Simulation summary

Calculations on tetragonal HfMgO3 (P4mm) with PBEsol0 yield a calculated band gap of 4.22 eV.

With PBEsol, we obtain for monoclinic MoW2Si6 (C2/m) (+1% (010) biaxial strain, out-of-plane dimension fixed) a calculated band gap of 0.00 eV.

Calculations on monoclinic ZrTiTe4 (P2/m) (uniaxially strained by +2.4% along [010], zero transverse strain) with rev-vdW-DF2 yield a calculated band gap of 0.00 eV.

With rev-vdW-DF2, we obtain for tetragonal Fe2PCl (P4mm) (+1% [110] uniaxial strain) a calculated band gap of 0.00 eV.